First-principles data

With r2SCAN meta-GGA, we obtain for an O atom (bonded to 2 Ga and 1 Zn; 3.69 Å from the defect) at interstitial H (charge -1; as H on metal; nearest metals Zn at 1.6 Å, Ga at 1.8 Å, Zn at 2.4 Å, Ga at 3.0 Å and Zn at 3.1 Å) in amorphous Ga-Zn-O with Ga:Zn = 1:1 (remark: not checked against measurements; a learned potential made the glass; usually not the lowest form at this charge; without the cell's charged background, about 0.2 eV higher per unit of positive charge; with the core hole its sign may differ) an O 1s XPS binding energy shift (initial-state approximation) referenced to the mean of all O sites in the defect-free film of -0.18 eV and a defect-induced initial-state shift in the O 1s binding energy of the same atom of -0.39 eV. With r2SCAN meta-GGA, we obtain for an O atom (bonded to 1 Ga and 2 Zn; 3.48 Å from the defect) (the lower in shift of 2 such) at interstitial H (charge -1; as a hydroxyl; nearest metals Zn at 2.3 Å, Ga at 2.4 Å, Ga at 2.5 Å, Ga at 2.7 Å and Ga at 2.8 Å) in amorphous Ga-Zn-O with Ga:Zn = 2:1 (remark: not checked against measurements; a learned potential made the glass; metals trap two of the electrons; includes a lasting rearrangement of the glass; without the cell's charged background, about 0.2 eV higher per unit of positive charge; with the core hole its sign may differ) an O 1s XPS binding energy shift (initial-state approximation) referenced to the mean of all O sites in the defect-free film of -0.26 eV and a defect-induced initial-state shift in the O 1s binding energy of the same atom of -0.01 eV. With r2SCAN meta-GGA, we obtain for an O atom (bonded to 1 In, 1 Ga and 1 Zn; 3.19 Å from the defect) at an O vacancy holding one H (charge -1; as H on metal; the missing O was bonded to 2 In and 2 Ga; nearest metals Ga at 1.6 Å, Ga at 1.7 Å, In at 2.5 Å, In at 2.9 Å and In at 3.5 Å) in non-crystalline In–Ga–Zn oxide with [In]:[Ga]:[Zn] = 3:2:1 (remark: not checked against measurements; a learned potential made the glass; metals trap two of the electrons, and in HSE06 such forms are almost never as stable as charge +1; includes a lasting rearrangement of the glass; without the cell's charged background, about 0.2 eV higher per unit of positive charge; with the core hole its sign may differ) an O 1s XPS binding energy shift (initial-state approximation) referenced to the mean of all O sites in the defect-free film of -0.51 eV and a defect-induced initial-state shift in the O 1s binding energy of the same atom of -0.30 eV. With r2SCAN meta-GGA, we obtain for an O atom (bonded to 2 Ga and 1 Zn; 3.21 Å from the defect) at an O vacancy (charge +2; the missing O was bonded to 3 Ga; nearest metals Ga at 1.7 Å, Ga at 2.4 Å, Ga at 2.7 Å, Ga at 2.9 Å and Ga at 3.2 Å) in amorphous Ga-Zn-O with Ga:Zn = 5:1 (remark: not checked against measurements; a learned potential made the glass; without the cell's charged background, about 0.2 eV higher per unit of positive charge; with the core hole its sign may differ) an O 1s XPS binding energy shift (initial-state approximation) referenced to the mean of all O sites in the defect-free film of 0.09 eV and a defect-induced initial-state shift in the O 1s binding energy of the same atom of 0.14 eV. With r2SCAN meta-GGA, we obtain for an O atom (bonded to 2 Ga and 1 Zn; 2.74 Å from the defect) at interstitial H (charge -1; as H on metal; nearest metals Ga at 1.6 Å, Ga at 2.3 Å, Ga at 2.5 Å, Ga at 2.7 Å and Ga at 3.0 Å) in non-crystalline In–Ga–Zn oxide with [In]:[Ga]:[Zn] = 2:3:1 (remark: not checked against measurements; a learned potential made the glass; usually not the lowest form at this charge; without the cell's charged background, about 0.2 eV higher per unit of positive charge; with the core hole its sign may differ) an O 1s XPS binding energy shift (initial-state approximation) referenced to the mean of all O sites in the defect-free film of 0.18 eV and a defect-induced initial-state shift in the O 1s binding energy of the same atom of -0.54 eV. With r2SCAN meta-GGA, we obtain for an O atom (bonded to 1 In and 2 Ga; 3.46 Å from the defect) at an O vacancy with one H 3.2 Å away (charge -1; as H on metal; the missing O was bonded to 3 In and 1 Ga; the metals nearest to the vacant site are Ga at 1.7 Å, In at 1.8 Å, In at 2.5 Å, Ga at 3.6 Å and Ga at 3.7 Å) in amorphous In-Ga oxide (In:Ga = 1:1) (remark: not checked against measurements; a learned potential made the glass; metals trap two of the electrons, and in HSE06 such forms are almost never as stable as charge +1; without the cell's charged background, about 0.2 eV higher per unit of positive charge; with the core hole its sign may differ) an O 1s XPS binding energy shift (initial-state approximation) referenced to the mean of all O sites in the defect-free film of -0.18 eV and a defect-induced initial-state shift in the O 1s binding energy of the same atom of -0.17 eV. With r2SCAN meta-GGA, we obtain for an O atom (bonded to 3 In and 1 Zn; 2.98 Å from the defect) at an O vacancy holding one H (charge -1; as H on metal; the missing O was bonded to 3 In and 1 Zn; nearest metals In at 2.0 Å, Zn at 2.4 Å, In at 2.4 Å, In at 2.5 Å and Zn at 2.9 Å) in amorphous In-Ga-Zn oxide (In:Ga:Zn = 2:1:3) (remark: not checked against measurements; a learned potential made the glass; metals trap two of the electrons, and in HSE06 such forms are almost never as stable as charge +1; includes a lasting rearrangement of the glass; without the cell's charged background, about 0.2 eV higher per unit of positive charge; with the core hole its sign may differ) an O 1s XPS binding energy shift (initial-state approximation) referenced to the mean of all O sites in the defect-free film of 0.55 eV and a defect-induced initial-state shift in the O 1s binding energy of the same atom of 0.26 eV. With r2SCAN meta-GGA, we obtain for an O atom (bonded to 2 Ga and 1 Zn; 3.99 Å from the defect) at interstitial H (charge -1; as a hydroxyl; nearest metals Ga at 2.3 Å, Ga at 2.5 Å, Ga at 2.5 Å, Ga at 2.6 Å and Ga at 2.7 Å) in non-crystalline In–Ga–Zn oxide with [In]:[Ga]:[Zn] = 1:4:1 (remark: not checked against measurements; a learned potential made the glass; it may ionize in a larger cell; metals trap two of the electrons, and in HSE06 such forms are almost never as stable as charge +1; without the cell's charged background, about 0.2 eV higher per unit of positive charge; with the core hole its sign may differ) an O 1s XPS binding energy shift (initial-state approximation) referenced to the mean of all O sites in the defect-free film of 0.04 eV and a defect-induced initial-state shift in the O 1s binding energy of the same atom of 0.56 eV. With r2SCAN meta-GGA, we obtain for an O atom (bonded to 2 In and 2 Ga; 3.02 Å from the defect) at interstitial H (charge +1; as a hydroxyl; nearest metals Ga at 2.4 Å, In at 2.6 Å, In at 2.7 Å, In at 3.0 Å and Ga at 3.1 Å) in amorphous In-Ga-O with In:Ga = 1:2 (remark: not checked against measurements; a learned potential made the glass; without the cell's charged background, about 0.2 eV higher per unit of positive charge; with the core hole its sign may differ) an O 1s XPS binding energy shift (initial-state approximation) referenced to the mean of all O sites in the defect-free film of 0.38 eV and a defect-induced initial-state shift in the O 1s binding energy of the same atom of 0.03 eV.